| compound | space group | case | method | remark | result |
|---|---|---|---|---|---|
| Pt3Zr2Si4 (110) surface | Cmce | 7.6 Å slab | HSE06 | doubtful: it includes the strain energy of another functional's geometry | surface energy 1.55 J m-2 |
| RuSbAs (010) surface | P21/c | 9.6 Å slab | PBEsol | - | surface energy 1.43 J m-2 |
| ULiBO5 | P21/c | neutral O monovacancy (V_O) (site 2 of 5), 32-atom supercell, referenced to the pure elements | MACE-MPA-0 (machine-learned potential) | - | defect formation energy 3.74 eV |
| Ni7Ti6 (10-11) surface | R-3m | 4.0 Å slab | LDA | doubtful: it includes the strain energy of another functional's geometry | surface energy 2.75 J m-2 |
| Ga3Pd2Ca | P6/mmm | neutral Ca interstitial (Ca_i), 36-atom supercell, referenced to the pure elements | r2SCAN+D3(BJ)-ATM | - | defect formation energy 1.51 eV |
| Hf5S8Se2 | P3m1 | Te atom occupying a Se lattice site (Te_Se) (site 1 of 2), sublattice concentration 1/6 | rVV10 | - | calculated highest occupied to lowest unoccupied eigenvalue gap 0.138 eV |
| TiGeSe6 | P-1 | Zr atom occupying a Ti lattice site (Zr_Ti), sublattice concentration 1/4 | vdW-DF3-opt2 | - | calculated largest spacing between adjacent energy levels near the Fermi level 0.314 eV; calculated highest occupied to lowest unoccupied eigenvalue gap 0.314 eV |
| Bi3SnAu3 (10-11) surface | R-3 | 13.6 Å slab | LDA | - | D(E) averaged from about 0.2 eV below to about 0.2 eV above E_F 0.417 states/eV per atom |